{"compound": "Sr3LaZn4", "space_group": "P4/mmm", "method": "DFT-r2SCAN", "nearest neighbours (La–Zn) [Å]": 3.23, "nearest neighbours (Sr–Zn) [Å]": 3.33}
{"compound": "Pd4AuB", "space_group": "C2/c", "method": "DFT-r2SCAN", "elastic constant (C11) [GPa]": 226, "elastic constant (C12) [GPa]": 137, "elastic constant (C13) [GPa]": 148, "elastic constant (C22) [GPa]": 236, "elastic constant (C23) [GPa]": 147, "elastic constant (C33) [GPa]": 215}
{"compound": "Y2Zn6Sn3", "space_group": "P-62m", "method": "DFT-r2SCAN", "unscreened plasma energy of free electrons [eV]": 2.58, "least unscreened plasma energy over polarisations [eV]": 2.47, "lowest plasmon [eV]": 13.44, "sunlight absorbed by an opaque piece [%]": 39, "daylight through a 10 nm film [%]": 10, "width of hyperbolic range [eV]": 0.00}
{"compound": "InPF6", "space_group": "R-3m", "method": "DFT-r2SCAN", "elastic constant (C11) [GPa]": 27.3, "elastic constant (C12) [GPa]": 12.3, "elastic constant (C13) [GPa]": 11.9, "elastic constant (C33) [GPa]": 30.4, "elastic constant (C44) [GPa]": 6.1, "elastic constant (C14) [GPa]": -3.3}
{"compound": "Sr2Au3ZnSn4", "space_group": "P-4m2", "method": "DFT-r2SCAN", "energy of formation [eV per atom]": -0.55}
{"compound": "PdGa3Sn", "space_group": "P21/m", "method": "DFT-r2SCAN", "energy of formation [eV per atom]": -0.18}
{"compound": "La5PdAg4", "space_group": "P4/mmm", "method": "DFT-r2SCAN", "electrons per atom (filled shells, Ag 4d)": 9.7, "band centre from the Fermi level (filled shells, Ag 4d) [eV]": -5.07}
{"compound": "Si19Te8", "space_group": "R3c", "method": "DFT-r2SCAN", "mean Bader charge (Si) [e]": 0.23, "mean Bader charge (Te) [e]": -0.54}
{"compound": "Sc2MgIn", "space_group": "Cmcm", "method": "DFT-r2SCAN", "mean Bader charge (Sc) [e]": 1.16, "mean Bader charge (Mg) [e]": 0.42, "mean Bader charge (In) [e]": -2.73}
{"compound": "LiPuN2", "space_group": "I41/amd", "method": "DFT-r2SCAN", "net moment [μB per atom]": 0.75}
{"compound": "BaAgZn2", "space_group": "R3m", "method": "DFT-r2SCAN", "width of hyperbolic range [eV]": 0.00, "mean interband ε2 from 800 to 2500 nm": 27}
{"compound": "Ti3RhC2", "space_group": "P63/mmc", "method": "DFT-r2SCAN", "interband ε2 (3 eV)": 18, "interband ε2 (5 eV)": 11}
{"compound": "TaAg2Au8", "space_group": "Immm", "method": "DFT-r2SCAN", "energy of formation [eV per atom]": 0.03}
{"compound": "MgWTe3O12", "space_group": "P2", "method": "DFT-r2SCAN", "electron density of states mass [m_e]": 0.95, "effective density of conduction states at 300 K [per cm³]": 2.3e+19, "distance to the next conduction band [eV]": 0.80, "hole mass [m_e]": 4.3, "hole density of states mass [m_e]": 5.8, "effective density of valence states at 300 K [per cm³]": 3.5e+20}
{"compound": "BaCaInN", "space_group": "Cmcm", "method": "r2SCAN+rVV10", "volume [Å³ per atom]": 26.5}
{"compound": "Au3AlBi", "space_group": "P-1", "method": "DFT-r2SCAN", "nearest neighbours (Au–Al) [Å]": 2.52, "nearest neighbours (Au–Bi) [Å]": 2.89}